Formula & Symmetry & System & Method & Remark & A_iso(⁶⁹Ga) [MHz] & Dipolar hyperfine coupling T(⁶⁹Ga) (A∥ = A_iso + 2T) [MHz] \\
\hline
wurtzite GaN & P63mc & Al on Ga's site next to interstitial N, charge +1, spin 1, about Cs symmetry, nucleus: Ga with 4 N at 1.96 Å, 2.92 Å from the atom with the most spin & PBEsol on HSE06 geometries & the isotropic part lacks core polarization & -6.77 & 0.69 \\
monoclinic gallia & - & vacancy-N pair (Vac_Ga–N_O), charge -1, spin 1/2, on the Ga site with 4 O at a mean 1.84 Å and the O site with 3 Ga at a mean 1.87 Å, about C1 symmetry, nucleus: Ga with 5 O at 1.89 to 2.05 Å, 3.69 Å from the atom with the most spin & HSE06 & this charge is never the stable one; the isotropic part lacks core polarization & 10.6 & 1.91 \\
monoclinic InGaZnO4 (IGZO) & P2/m & N-Ga pair (N_O–Ga_Zn), Ga and Zn ordered in rows, charge +1, spin 1/2, on the O site with 2 Ga and 2 Zn at a mean 2.03 Å, about Cs symmetry, nucleus: Ga with 3 O at 1.86 to 1.91 Å and 1 N at 1.93 Å, part of the defect, 1.93 Å from the atom with the most spin & HSE06 & the isotropic part lacks core polarization & -122 & 1.81 \\
zinc blende gallium(III) arsenide & F-43m & H-vacancy pair (H_i–Vac_As), charge +1, spin 1/2, about Cs symmetry, nucleus: Ga with 4 As at 2.45 to 2.46 Å, 4.08 Å from the atom with the most spin & HSE06 & this charge is never the stable one; the isotropic part lacks core polarization & 108 & 6.63 \\